{"formula": "CH2C(C)CHC* → CH2CCHC* + C* on O-precovered Ru(0001) (9.8 O/nm²)", "case": "in-plane cell area 1.02 nm²", "xc": "RPBE//rev-vdW-DF2", "remark": "the barrier may be too high, as the path starts above the reactants' lowest state", "ΔEa,app (covered − clean), with gas-phase reference states [eV]": 2.79}
{"formula": "BH(a) → B(a) + H(a) on the Rh(111) surface predosed with fluorine to a coverage of 13.9 atoms/nm²", "case": "in-plane cell area 1.01 nm²", "xc": "RPBE//rev-vdW-DF2", "remark": "only an estimate, as no saddle converged", "ΔEa,app (covered − clean), with gas-phase reference states [eV]": 3.21}
{"formula": "reaction MoF* → Mo* + F* on Mo(110) precovered with 10.7 F per nm²", "case": "in-plane cell area 1.12 nm²", "xc": "optB88-vdW//rev-vdW-DF2", "remark": "the same calculation in rev-vdW-DF2 missed its lab check on clean surfaces' barriers; the layer has a lower arrangement that the search missed; the saddle has no imaginary mode on a rigid slab; the layer rearranges into a higher form than its reference, and a lower one may exist", "ΔEa,app (covered − clean), with gas-phase reference states [eV]": 0.61}
{"formula": "reaction NiCl* → Ni* + Cl* on Al/Ni-terminated NiAl(110) precovered with 7.5 Al(CH3) per nm²", "case": "in-plane cell area 0.94 nm²", "xc": "r2SCAN+rVV10//rev-vdW-DF2", "remark": "the same calculation in rev-vdW-DF2 missed its lab check on clean surfaces' barriers; the barrier may be too high, as the path starts above the reactants' lowest state; the layer rearranges into a higher form than its reference, and a lower one may exist; a reactant or product has no intact minimum", "ΔEa,app (covered − clean), with gas-phase reference states [eV]": 0.68}
{"formula": "the reaction SiH2Cl2* → SiH2Cl* + Cl* on Co/Si-terminated CoSi(100) precovered with 20.5 Co per nm²", "case": "1.17 nm² cell", "xc": "rev-vdW-DF2", "remark": "this method missed its lab check on clean surfaces' barriers; the saddle is mainly another motion than the bond's breaking; it binds differently on the clean surface; further bonds break past the saddle", "ΔEa,app (covered − clean), with gas-phase reference states [eV]": 0.66}
{"formula": "reaction Al(CH3)2Cl* → Al(CH3)2* + Cl* on Al-terminated θ-CuAl2(001) precovered with 6.8 CH3 per nm²", "case": "in-plane cell area 1.46 nm²", "xc": "r2SCAN+rVV10//rev-vdW-DF2", "remark": "the same calculation in rev-vdW-DF2 missed its lab check on clean surfaces' barriers; the surface itself rearranges; the layer rearranges into a higher form than its reference, and a lower one may exist; the saddle is mainly another motion than the bond's breaking; it binds differently on the clean surface", "ΔEa,app (covered − clean), with gas-phase reference states [eV]": 1.06}
{"formula": "reaction Ir(EtCp)(cod)* → Ir(cod)* + (EtCp)* on Ir(111) precovered with 3.7 NH per nm²", "case": "1.61 nm² cell, cod: 1,5-cyclooctadiene", "xc": "rev-vdW-DF2", "remark": "this method missed its lab check on clean surfaces' barriers; the search may have missed a lower arrangement of the layer; the saddle is mainly another motion than the bond's breaking; it binds differently on the clean surface; the clean surface's value is doubtful", "ΔEa,app (covered − clean), with gas-phase reference states [eV]": 0.70}
{"formula": "reaction SiCl* → Cl* + Si* on Si-terminated tetragonal MoSi2(112) precovered with 4.8 Si per nm²", "case": "in-plane cell area 1.24 nm²", "xc": "rev-vdW-DF2", "remark": "this method missed its lab check on clean surfaces' barriers; the barrier may be far too high, as the path may not begin at the reactant's lowest pose; the surface itself rearranges; a lower path, on which other bonds change too, may exist; the clean surface's value is doubtful", "ΔEa,app (covered − clean), with gas-phase reference states [eV]": 0.25}
{"formula": "bond cleavage in TiI4* giving TiI3* + I* on Si-terminated C54-TiSi2(111) after preadsorption of 17.6 Ti atoms nm⁻²", "case": "in-plane cell area 1.36 nm²", "xc": "rev-vdW-DF2", "remark": "this method missed its lab check on clean surfaces' barriers; the clean surface's value is doubtful", "ΔEa,app (covered − clean), with gas-phase reference states [eV]": -4.81}
{"formula": "reaction SiH2Cl2* → SiH2Cl* + Cl* on Ni/Si-terminated NiSi(111) precovered with 1.9 acac per nm²", "case": "1.54 nm² cell, acac: acetylacetonate", "xc": "optB88-vdW//rev-vdW-DF2", "remark": "the same calculation in rev-vdW-DF2 missed its lab check on clean surfaces' barriers; it binds differently on the clean surface; the clean surface's cell may differ in width; the clean surface's value is doubtful", "ΔEa,app (covered − clean), with gas-phase reference states [eV]": -0.26}